Simulation summary

gas-phase reaction InMe3(NH2Me) → InMe3 + MeNH2 by ωB97M(2)//PBE0-D3(BJ) (remark: this method missed its lab check) => bond dissociation energy at 298 K (as an enthalpy) 73.4 kJ/mol
the gas-phase reaction GeCl4(AsH3) → GeCl4 + AsH3 by CCSD(T)//PBE0-D3(BJ) (remark: not checked against measurements; a ligand is only loosely held) => bond dissociation energy at 298 K (as an enthalpy) 3.3 kJ/mol
the gas-phase reaction PdI → Pd + I by ωB97M-V//PBE0-D3(BJ) (remark: not checked against measurements) => bond dissociation energy at 298 K (as an enthalpy) 172.5 kJ/mol, Gibbs energy change on reaction at 298 K and 1 bar 149 kJ/mol, Gibbs energy change on reaction at 500 K and 1 bar 133 kJ/mol, Gibbs energy change on reaction at 700 K and 1 bar 116 kJ/mol
gas-phase reaction GaMe2(OH) → GaMe2 + OH by PBE0-D3(BJ) (remark: not checked against measurements) => bond dissociation energy at 298 K (as an enthalpy) 441.2 kJ/mol, reaction entropy at a temperature of 298 K and a pressure of 1 bar 147 J/(mol K)
gas-phase reaction TiPh(NMe2)3 → Ti(NMe2)3 + Ph by ωB97M-V//PBE0-D3(BJ) (remark: not checked against measurements; unsure, as CCSD(T) disagrees) => bond dissociation energy at 298 K (as an enthalpy) 312.0 kJ/mol, Gibbs energy change on reaction at 298 K and 1 bar 258 kJ/mol, Gibbs energy change on reaction at 500 K and 1 bar 219 kJ/mol, Gibbs energy change on reaction at 700 K and 1 bar 181 kJ/mol
gas-phase reaction Zr(NMe2)3(Me-amd) → Zr(NMe2)2(Me-amd) + NMe2, Me-amd: N,N'-dimethylacetamidinato by PBE0-D3(BJ) (remark: not checked against measurements) => bond dissociation energy at 298 K (as an enthalpy) 335.9 kJ/mol, reaction entropy at a temperature of 298 K and a pressure of 1 bar 198 J/(mol K)
gas-phase reaction Al(SiH3)Cl2 → Al(SiH3)Cl + Cl by CCSD(T)//PBE0-D3(BJ) (remark: not checked against measurements) => bond dissociation energy at 298 K (as an enthalpy) 483.2 kJ/mol
gas-phase reaction GeMe(OMe)3 → GeMe(OMe)2 + OMe by r²SCAN-D4//PBE0-D3(BJ) (remark: not checked against measurements) => bond dissociation energy at 298 K (as an enthalpy) 354.0 kJ/mol